{"compound": "wurtzite GaAs", "system": "(10-10) surface plane, 13.8 Å thin film", "experiment": "GaAs (F-43m): ionisation energy 5.47 eV (vacuum-cleaved surface)", "method": "PBE0@PBE", "ionization energy [eV]": 5.57}
{"compound": "Ir7Sc4Si6", "space_group": "Im-3m", "system": "neutral helium interstitial defect (He_i), supercell of 34 atoms", "method": "r2SCAN", "largest shift of a host atom [Å]": 0.629}
{"compound": "ordered Hf0.5Zr0.5O2", "space_group": "P21/c", "system": "(0 1 0) surface plane, 9.7 Å thin film", "method": "LDA", "ionization energy [eV]": 7.76}
{"compound": "CdSnS2", "space_group": "P4/mmm", "system": "(110) surface, 11.1 Å film", "method": "PBEsol", "work function [eV]": 4.17}
{"compound": "ReMo4", "space_group": "C2/m", "system": "(1 0 0) surface plane, 19.1 Å thin film", "method": "PBEsol", "surface energy [J/m2]": 3.31}
{"compound": "ordered Ge0.5Si2.5N4", "space_group": "Pm", "system": "sulfur-for-nitrogen substitution (S_N) (site 8 of 8), 1/24 substitution", "method": "r2SCAN", "lattice constant a [Å]": 7.666, "lattice constant b [Å]": 2.996, "lattice constant c [Å]": 7.786, "mean distance from the doped site to its 3 nearest neighbours [Å]": 2.116, "change in volume per atom [%]": 2.610}
{"compound": "Cu2Ag", "space_group": "P-3m1", "system": "(10-10) surface plane, 9.3 Å thin film", "method": "EAM (force field)", "surface energy [J/m2]": 1.10}
{"compound": "MoTi", "space_group": "Cmmm", "method": "r2SCAN", "volume [Å³/atom]": 15.8}